Computed values

r2SCAN+rVV10 gives a full inhibitor layer of hexafluoroacetylacetone (enol) (bound by Hhfac → C5HO2F6* + ½ H2) on bare TiN(100) surface (1.78 nm² slab cell, inhibitor loading 2.8 molecules/nm²) (remark: this method missed its lab check on layers' densities and losses; the full layer is bonded otherwise than a lone molecule) an average ΔE of reaction per molecule of -2.81 eV and an adsorption reaction energy of the weakest-bound molecule in the layer (negative = exothermic) of -2.12 eV. RPBE//r2SCAN+rVV10 gives a full inhibitor layer of CF3COOH (bound by CF3COOH → C2O2F3* + ½ H2) on bare Cu(111) (1.48 nm² cell, 6.1 molecules per nm²) (remark: r2SCAN+rVV10 missed its lab check on layers' densities and losses) an average ΔE of reaction per molecule of 0.56 eV and an adsorption reaction energy of the weakest-bound molecule in the layer (negative = exothermic) of 1.10 eV. r2SCAN+rVV10 predicts that a full inhibitor layer of p-toluidine (bound by toluidine → C7H8N* + ½ H2) on bare tungsten(110) (1.48 nm² slab cell, inhibitor loading 2.0 molecules/nm²) (remark: this method missed its lab check on layers' densities and losses) has an average ΔE of reaction per molecule of -3.04 eV and an adsorption reaction energy of the weakest-bound molecule in the layer (negative = exothermic) of -2.05 eV. rev-vdW-DF2//r2SCAN+rVV10 gives a full inhibitor layer of benzoic acid (bound by PhCOOH + OH* → C7H5O2* + H2O) on non-crystalline SiO2 with 4.1 surface OH groups per square nanometer (1.45 nm² slab cell, inhibitor loading 3.4 molecules/nm²) (remark: r2SCAN+rVV10 missed its lab check on layers' densities and losses; one patch of a glass that a learned potential made; the slab has a lower form) an average ΔE of reaction per molecule of -0.01 eV and an adsorption reaction energy of the weakest-bound molecule in the layer (negative = exothermic) of 0.12 eV. r2SCAN+rVV10 predicts that a full inhibitor layer of (dimethylamino)trimethylsilane (bound by SiMe3(NMe2) → SiC3H9* + C2H6N*) on clean C54-TiSi2(001) (1.57 nm² slab cell, inhibitor loading 1.3 molecules/nm²) (remark: this method missed its lab check on layers' densities and losses; the slab has a lower form) has an average ΔE of reaction per molecule of -1.29 eV and an adsorption reaction energy of the weakest-bound molecule in the layer (negative = exothermic) of -1.34 eV. r2SCAN+rVV10 gives a full inhibitor layer of 1,2,4-triazole (bound by triazole + OH* → C2H2N3* + H2O) on non-crystalline Al2O3 with 7.2 surface OH groups per square nanometer (1.11 nm² slab cell, inhibitor loading 2.7 molecules/nm²) (remark: this method missed its lab check on layers' densities and losses; another form might fill its gaps; one patch of a glass that a learned potential made; sensitive to the site; some protons have moved; the slab has a lower form) an average ΔE of reaction per molecule of -0.47 eV and an adsorption reaction energy of the weakest-bound molecule in the layer (negative = exothermic) of -0.34 eV. ωB97M-V//r2SCAN+rVV10 predicts that a full inhibitor layer of butyl(dimethylamino)dimethylsilane (bound by SiMe2(nBu)(NMe2) + H* → SiC6H15* + C2H7N) on amorphous HfO2 with 6.7 OH per nm² (1.19 nm² cell, 2.5 molecules per nm²) (remark: r2SCAN+rVV10 missed its lab check on layers' densities and losses; one patch of a glass that a learned potential made) has an average ΔE of reaction per molecule of -1.27 eV and an adsorption reaction energy of the weakest-bound molecule in the layer (negative = exothermic) of -1.07 eV. rev-vdW-DF2//r2SCAN+rVV10 predicts that a full inhibitor layer of HCOOH (bound by HCOOH → CHO2* + ½ H2) on bare Ru(0001) (1.57 nm² cell, 7.6 molecules per nm²) (remark: r2SCAN+rVV10 missed its lab check on layers' densities and losses) has an average ΔE of reaction per molecule of -1.37 eV and an adsorption reaction energy of the weakest-bound molecule in the layer (negative = exothermic) of -1.06 eV. rev-vdW-DF2//r2SCAN+rVV10 predicts that a full inhibitor layer of acetic acid (bound by AcOH + OH* → C2H3O2* + H2O) on wurtzite CoO(0001) with 5.7 bridging OH per nm² (a model of cobalt's native oxide) (1.40 nm² cell, 5.7 molecules per nm²) (remark: r2SCAN+rVV10 missed its lab check on layers' densities and losses; this method nearly closes the oxide's gap) has an average ΔE of reaction per molecule of -0.91 eV and an adsorption reaction energy of the weakest-bound molecule in the layer (negative = exothermic) of -0.87 eV. optB88-vdW//r2SCAN+rVV10 gives a full inhibitor layer of octylphosphonic acid (bound by OctPO3H2 → PC8H18O3* + ½ H2) on bare molybdenum(110) (1.54 nm² slab cell, inhibitor loading 5.9 molecules/nm²) (remark: r2SCAN+rVV10 missed its lab check on layers' densities and losses) an average ΔE of reaction per molecule of -3.26 eV and an adsorption reaction energy of the weakest-bound molecule in the layer (negative = exothermic) of -2.55 eV. ωB97M-V//r2SCAN+rVV10 gives a full inhibitor layer of acetic acid (bound by AcOH + OH* → C2H3O2* + H2O) on amorphous WO3 with 4.1 OH per nm² (a model of tungsten's native oxide) (1.46 nm² cell, 3.4 molecules per nm²) (remark: r2SCAN+rVV10 missed its lab check on layers' densities and losses; another form might fill its gaps; one patch of a glass that a learned potential made) an average ΔE of reaction per molecule of 0.06 eV and an adsorption reaction energy of the weakest-bound molecule in the layer (negative = exothermic) of 0.24 eV. r2SCAN+rVV10 gives a full inhibitor layer of dichlorodimethylsilane (bound by SiMe2Cl2 + H* → SiC2H6Cl* + HCl) on a-Si3N4 surface bearing 4.3 NH2 groups and 4.3 NH groups per nm² (1.16 nm² slab cell, inhibitor loading 2.6 molecules/nm²) (remark: this method missed its lab check on layers' densities and losses; one patch of a glass that a learned potential made; the slab has a lower form) an average ΔE of reaction per molecule of 0.02 eV and an adsorption reaction energy of the weakest-bound molecule in the layer (negative = exothermic) of 0.20 eV. rev-vdW-DF2//r2SCAN+rVV10 predicts that a full inhibitor layer of bis(dimethylamino)dimethylsilane (bound by SiMe2(NMe2)2 + H* → SiC4H12N* + C2H7N) on m-ZrO2(-111) hydroxylated with 4.5 bridging OH nm⁻² (1.33 nm² slab cell, inhibitor loading 2.3 molecules/nm²) (remark: r2SCAN+rVV10 missed its lab check on layers' densities and losses) has an average ΔE of reaction per molecule of -1.41 eV and an adsorption reaction energy of the weakest-bound molecule in the layer (negative = exothermic) of -1.31 eV. r2SCAN+rVV10 predicts that a full inhibitor layer of acetic acid (bound by AcOH + OH* → C2H3O2* + H2O) on amorphous MoO3 with an OH density of 4.1 nm⁻², as a model of native Mo oxide (1.46 nm² slab cell, inhibitor loading 4.1 molecules/nm²) (remark: this method missed its lab check on layers' densities and losses; one patch of a glass that a learned potential made; the full layer is unfavourable at 200 °C and 100 Pa) has an average ΔE of reaction per molecule of 0.13 eV and an adsorption reaction energy of the weakest-bound molecule in the layer (negative = exothermic) of 0.46 eV.